With DFT (r2SCAN), we obtain for a nearest-neighbor Ge_Y–V_O pair in cubic Y2O3 (charge +3, on the Y site with 6 O at 2.25 to 2.33 Å) (remark: such values missed their lab check) an initial-state O 1s binding-energy shift from the perfect crystal (mean over 2 atoms 3.6 Å from the defect's centre) of 0.79 eV, an initial-state O 1s binding-energy shift from the perfect crystal (one atom 4.1 Å from the defect's centre) of 1.09 eV, an initial-state O 1s binding-energy shift from the perfect crystal (one atom 4.4 Å from the defect's centre) of 0.76 eV and an initial-state O 1s binding-energy shift from the perfect crystal (one atom 4.5 Å from the defect's centre) of 0.85 eV. Calculations on a nearest-neighbor Al_Hf–Sr_Hf pair in monoclinic HfO2 (charge -3) with DFT (r2SCAN) (remark: such values missed their lab check) yield an initial-state O 1s binding-energy shift from the perfect crystal (one atom 1.0 Å from the defect's centre) of -1.67 eV, an initial-state O 1s binding-energy shift from the perfect crystal (one atom 2.1 Å from the defect's centre) of -0.66 eV, an initial-state O 1s binding-energy shift from the perfect crystal (one atom 2.3 Å from the defect's centre) of -0.73 eV, an initial-state O 1s binding-energy shift from the perfect crystal (one atom 2.6 Å from the defect's centre) of -0.94 eV, an initial-state O 1s binding-energy shift from the perfect crystal (one atom 3.1 Å from the defect's centre, the lower in value of 2 sorts there) of -0.86 eV and an initial-state O 1s binding-energy shift from the perfect crystal (one atom 3.1 Å from the defect's centre, the higher in value of 2 sorts there) of -0.79 eV. With DFT (r2SCAN), we obtain for a nearest-neighbor La_Al–Si_Al pair in α-Al2O3 in R-3c (charge -1) (remark: such values missed their lab check) an initial-state O 1s binding-energy shift from the perfect crystal (one atom 1.3 Å from the defect's centre) of 0.26 eV, an initial-state O 1s binding-energy shift from the perfect crystal (one atom 1.9 Å from the defect's centre) of -1.89 eV, an initial-state O 1s binding-energy shift from the perfect crystal (one atom 2.0 Å from the defect's centre) of 0.54 eV, an initial-state O 1s binding-energy shift from the perfect crystal (one atom 2.3 Å from the defect's centre) of -1.17 eV, an initial-state O 1s binding-energy shift from the perfect crystal (one atom 2.5 Å from the defect's centre) of 0.59 eV and an initial-state O 1s binding-energy shift from the perfect crystal (one atom 2.6 Å from the defect's centre) of -0.70 eV. With DFT (r2SCAN), we obtain for a nearest-neighbor Cl_O–Sc_Zr pair in monoclinic ZrO2 (charge 0, on the O site with 3 Zr at 2.05 to 2.16 Å) (remark: such values missed their lab check) an initial-state O 1s binding-energy shift from the perfect crystal (mean over 2 atoms 3.5 Å from the defect's centre) of -0.02 eV, an initial-state O 1s binding-energy shift from the perfect crystal (one atom 3.8 Å from the defect's centre) of 0.03 eV, an initial-state O 1s binding-energy shift from the perfect crystal (one atom 3.9 Å from the defect's centre) of 0.00 eV, an initial-state O 1s binding-energy shift from the perfect crystal (mean over 2 atoms 5.0 Å from the defect's centre) of 0.20 eV and an initial-state O 1s binding-energy shift from the perfect crystal (one atom 5.4 Å from the defect's centre) of 0.25 eV.